Simulation summary

crystal, symmetry, system, theory, remark, result
Y2Cr2C3, C2/m, "(010) surface, 5.0 Å film", rMS-RPBEl, -, vacuum work function 3.46 eV
Zn2Cd2S3Se, "Cm, #8", -, WC, -, calculated energy band gap 1.11 eV
CuPt2Mo4Nb, "P-4m2, #115", "Ag_Cu, 1-in-4 replacement", PBEsol+DMFT, -, largest lasting magnetic moment of any d shell in the paramagnetic regime 0.138 μ_B; max. instantaneous d moment 1.786 μ_B
Al2PtBa2(11-20) slab, "R-3m, #166", thickness t = 6.4 Å, DFT-PBEsol, -, density of states within about 0.2 eV of the Fermi energy 0.940 states/eV per atom
InTi3(110) slab, "Fm-3m, #225", thickness t = 4.6 Å, v2-sregTM, "doubtful: the cells may differ in a second way, such as a distortion that only some of them made, so their differences needn't come from the stated change", density of states within about 0.2 eV of the Fermi energy 1.525 states/eV per atom; electron spin polarization in an energy window around EF -0.64 %; largest local magnetic moment (spin contribution) 0.075 μ_B
YCu2Ga2, I4/mmm, "neutral Y-on-Ga antisite, 25-atom cell", DFT-r2SCAN, -, density of states within about 0.4 eV of the Fermi energy 0.467 states/eV per atom
CoHgC4N4Se4, "P1, #1", "S_N, 1-in-8 replacement", DFT-r2SCAN, -, a 4.921 Å; b-axis length 8.550 Å; c-axis length 8.342 Å; average distance from the impurity site to its closest neighbour 1.571 Å; lattice volume change on a per-atom basis 3.880 %
AlCu2Ti, "Fm-3m, #225", "Si_Al, 1-in-8 replacement", DFT-HSE06, -, substitution energy E_sub 0.58 eV
Sr2ZnPBi, "Cmc2_1, #36", -, SevenNet-l3i5 (machine-learned potential), -, formation enthalpy -0.83 eV/atom
ZrBrCl, R3m, "sheet, 2 layers", BEEF-vdW, doubtful, EA 3.98 eV
MoTaSe4, "Pmma, #51", "sheet, 1L", HISS, -, calculated energy band gap 0.00 eV
Ga2Ni2Sr, -, "(001) film, film thickness ~9 Å, plane indexed on the ordered lattice", DFT-r2SCAN, -, vacuum work function 3.56 eV
InSc6YN8, "R3m, #160", "V_Sc⁰ (site 4 of 6), 48-atom supercell", BEEF-vdW, "doubtful: the moment doesn't fit the electron count, so bands are partly filled on this k-mesh", calculated maximum bandgap in the neighbourhood of the Fermi energy 0.733 eV; calculated energy gap between occupied and unoccupied states 0.000 eV
Ag2CdSiS2Se2, C2, "Te substituting for Se, 1 in 8", r²SCAN+D3(BJ), -, substitution energy E_sub 0.58 eV
MnScAsO, "P4/nmm, #129", "Hf_Sc, 1-in-8 replacement", DFT-PBEsol, -, a 3.660 Å; c-axis length 8.094 Å; mean dopant-site bond length (CN = 4) 2.092 Å; lattice volume change on a per-atom basis -0.857 %
TiRuZn, I4mm, -, DFT-PBEsol, -, calculated energy gap between occupied and unoccupied states 0.175 eV
SrGe2I6, C2/m, "sheet, 1 layer", HSE12, -, EA 3.44 eV
C15 Laves phase V2Ta, -, "Hf_Ta, 1-in-8 replacement", DFT-r2SCAN, -, substitution energy E_sub 0.64 eV
Au2CuZn4, R-3m, "(0001) surface, 6.8 Å film", r²SCAN+SOC, -, specific surface energy 1.02 J m-2
Y6Sb5Se(010) slab, "C2/m, #12", thickness t = 12.8 Å, DFT-PBEsol, -, density of states within about 0.2 eV of the Fermi energy 0.352 states/eV per atom
SrSbS2I, "P2_1/m, #11", -, DFT-PBEsol, -, average volume per atom 32.5 Å^3/atom
PtSn2TiSe8, "P3m1, #156", "In_Sn (site 1 of 2), 1-in-6 replacement", TM, doubtful, total magnetization of the cell 0.127 μ_B; largest local magnetic moment (spin contribution) 0.041 μ_B
Ga2AuPt, "P-3m1, #164", "Si_Ga, 8.33% Si-doped", r²SCAN+SOC, -, density of states within about 0.4 eV of the Fermi energy 0.362 states/eV per atom
Cs4HBr3, "Cmmm, #65", "Te_Br (site 1 of 2), 8.33% Te-doped", DFT (LDA), -, total magnetization of the cell 1 μ_B; largest local magnetic moment (spin contribution) 0.723 μ_B
ilmenite-type ZnSiO3, R-3, "Pt substituting for Zn, 12.5% Pt", RS-DDH, -, calculated maximum bandgap in the neighbourhood of the Fermi energy 4.353 eV; calculated energy gap between occupied and unoccupied states 4.353 eV; total magnetization of the cell 2 μ_B; largest local magnetic moment (spin contribution) 1.343 μ_B
wolframite-type MoMgO4, -, "Si_O (next to 1 Mg and 2 Mo), 1-in-16 replacement", DFT-r2SCAN, -, total magnetization of the cell 0.000 μ_B
NiPt3Co2(0001) slab, "P-3m1, #164", thickness t = 12.9 Å, PBEsol+DMFT, -, largest lasting magnetic moment of any d shell in the paramagnetic regime 1.707 μ_B; max. instantaneous d moment 1.955 μ_B
TiTa2W2Mo4, C2/m, "(100) surface, 12.8 Å film", EAM (force field), -, specific surface energy 2.66 J m-2
LaIrRhAs2, Cmme, "P substituting for As (4-fold site), 1 in 12", MS1, doubtful: it includes the strain energy of another functional's geometry, substitution energy E_sub -0.39 eV
ZrMgN2(001) slab, "Pnma, #62", thickness t = 11.1 Å, HISS, -, calculated energy band gap 2.95 eV
Fe, -, "(0001) film, ≈8 Å thick, Fe → Ag substitution at the outermost Fe sites", DFT-PBEsol, -, vertical height h between the lowest and highest atoms 6.694 Å; first-neighbor distance from a substitutional site to the film's host atoms 2.813 Å
GaCdInF6, "P312, #149", "F_i⁰, relative to the pure elements, supercell of 27 atoms", DFT-HSE06, doubtful: it includes the strain energy of another functional's geometry, energy of formation -2.01 eV